DFT results

Task: estimate the r²SCAN result for melt-quenched amorphous Y2O3-doped HfO2 (2.6 mol% Y2O3) (remark: a learned potential made the glass).
Answer: ε_s 18.192

Q: What does r²SCAN give for a-Fe51Co34B15 (remark: a learned potential made the glass; this method failed its lab check)?
A: The κ_L(300 K) is 0.94 W/(m·K).

Q: What does r2SCAN+rVV10 give for amorphous In49Ga19Sn18Zn14 oxide (remark: a learned potential made the glass)?
A: The minimum thermal conductivity at 300 K (Cahill-Pohl model) is 0.94 W/(m·K), the Cahill–Pohl κ_min in the high-temperature limit is 1.1 W/(m·K), the v_L is 5.16 km/s and the S-wave velocity is 2.61 km/s.

Task: estimate the r2SCAN with HSE06's shift result for melt-quenched amorphous La2O3-ZrO2 (36.1 mol% ZrO2, balance La2O3) (remark: a learned potential made the glass).
Answer: calculated optical band gap E_g from the Tauc plot 5.050 eV and n(633 nm) 2.085